{"formula": "wurtzite AlN", "sg": "P6_3mc, No. 186", "case": "Mn_{Al}, charge -1, spin 5/2, about C3v symmetry, nucleus: Al with 4 N at 1.89 Å, 4.99 Å from the atom with the most spin", "xc": "DD-PBE0 on HSE06 geometries", "remark": "the isotropic part lacks core polarization", "isotropic component of the aluminum-27 hyperfine interaction [MHz]": 1.33, "²⁷Al anisotropic hyperfine constant b (A∥ = a + 2b) [MHz]": 0.25}
{"formula": "theta-Al2O3", "sg": "C2/m", "case": "N on O's site next to a vacancy of O, charge 0, spin 1/2, on the O site with 3 Al at a mean 1.83 Å and the O site with 4 Al at a mean 1.93 Å, about Cs symmetry, nucleus: Al with 3 O at 1.75 to 1.78 Å, with the most spin", "xc": "DD-PBE0 on HSE06 geometries", "remark": "this charge is never the stable one; the isotropic part lacks core polarization", "isotropic component of the aluminum-27 hyperfine interaction [MHz]": 595, "²⁷Al anisotropic hyperfine constant b (A∥ = a + 2b) [MHz]": 33.2}